Calculations on a surface O atom (bonded to Si, and to Ru of the adsorbate; 0.4 Å below the adsorbate-free surface's top heavy atom) beside the adsorbed product of the step O-Ru(EtCp)* + H2O + H2O → O-Ru(OH)* + EtCpH + H2O (earlier: Ru(EtCp)(dmpd) binds at O-H and loses dmpd as Hdmpd; dmpd = 2,4-dimethylpentadienyl) on α-cristobalite SiO$_2$ (101) with silanol number α$_{OH}$ = 4.9 nm⁻² (single silanols) (surface concentration Γ = 0.61 nm⁻²) with r2SCAN on r2SCAN+rVV10 geometries (remark: the product may have lower forms) yield a net Bader charge of the oxygen atom in the ground state of -1.38 e, a Bader charge of O with the core hole (hole charge included) of -0.82 e, a ground-state local spin moment of O of 0.14 μ_B and a local spin magnetic moment on O in the core-hole state of 0.04 μ_B.

With rev-vdW-DF2//r2SCAN+rVV10, we obtain for the reaction Al(acnac)* + 2 F* → Al vacancy + AlF2(acnac)(g) (acnac = 4-iminopent-2-en-2-olate) at a top Al atom (originally bonded to 6 F) on α-AlF$_3$(01-12), six-coordinated site (surface area of 1.92 nm² per cell) (remark: not checked against measurements) an energy change on desorption of the etch product of 4.68 eV.

Calculations on a Hf atom (in Cl3Hf; bonded to 3 Cl, and to 2 O of the surface) of reacted HfCl4 (split into Cl3Hf (on O and W) and Cl (on W)) on O-covered W(110) (0.50 ML, threefold sites, 2×1) (surface concentration Γ = 0.88 nm⁻²) with r2SCAN ΔSCF on r2SCAN+rVV10 geometries (remark: its lab check passed, but had no case like this; its calibration, in a metal, may not carry over; other products may be lower; less sure for a transition metal in a compound) yield a Hf 4f7/2 core-level binding energy (CLBE, Fermi-level reference, aligned to one measured peak) of 16.56 eV.

Calculations on Ge–Si bond cleavage in GeH$_2$(SiH$_3$)-SiH$_3$ (a cluster model of SiGe) by HF$_2$⁻ in aqueous solution (etchant at 1 mol/L, no additional explicit waters, associative path other than the lowest found) with ωB97M-V/SMD//B3LYP-D4 (remark: this method missed its lab check; with so few waters the barrier may be far off; ωB97M-V's barriers for Ge and SiGe are far above those from measured etch rates) yield a largest free energy barrier at 25 °C measured from the reactants or any preceding minimum of 145.0 kJ mol⁻¹.

With DFT (r2SCAN), we obtain for a Zn atom (bonded to 4 O and 1 H; to 4 O without the defect; 2.08 Å from the defect) at an O vacancy with one H 3.7 Å away (charge -1; as H on metal; the missing O was bonded to 2 Ga and 1 Zn; the metals nearest to the vacant site are Zn at 1.4 Å, In at 1.9 Å, Zn at 2.3 Å, Ga at 3.0 Å and Zn at 3.3 Å) in a-In–Ga–Zn–O with cation ratio In:Ga:Zn = 1:1:2 (remark: not checked against measurements; a learned potential made the glass; metals trap two of the electrons, and in HSE06 such forms are almost never as stable as charge +1; without the cell's charged background, about 0.2 eV higher per unit of positive charge; with the core hole its sign may differ) a ΔE$_B$(Zn 1s, initial state) with respect to the pristine-film Zn average of 0.23 eV and a Zn 1s BE shift (initial state only, same atom, defective minus pristine) of 0.19 eV.

Calculations on the band of the Hf-O stretch of O bonded to three Hf and Mo (mixed with the Mo-O stretch of O bonded to three Hf and Mo; one mode per cell) at the reacting site after the step MoCl5 → MoCl4* + Cl* on bare monoclinic HfO2(-111) (1.3 nm² cell) with rev-vdW-DF2 (remark: the product may have lower forms) yield an average length of the bonds undergoing the stretching vibration of 2.130 angstrom.

Calculations on Ti on Al's site in Al8SbAs7 in F-43m (an ordered alloy, on the 16e site with 4 As neighbours at a mean 2.48 Å) with hybrid DFT (HSE06) (remark: this method missed its lab check) yield a highest stable charge state of 1 e and a lowest value of q among the stable charge states of -1 e.

With hybrid DFT (HSE06), we obtain for the Si–Si complex (SiAs–SiAs) in zinc-blende GaAs in F-43m, No. 216 (charge -1, spin 1/2, about C2v symmetry, nucleus: As with 4 Ga at 2.45 to 2.46 Å, 8.05 Å from the atom with the most spin, mean of 2 alike) (remark: probably depends on the cell's size) a ⁷⁵As nuclear quadrupole coupling constant of 8.83 MHz, a η of 0.22, a net unpaired spin inside the atomic Voronoi polyhedron of 0.019 electrons and a net p-electron spin within the atom's projector augmented-wave sphere of 0.012 electrons.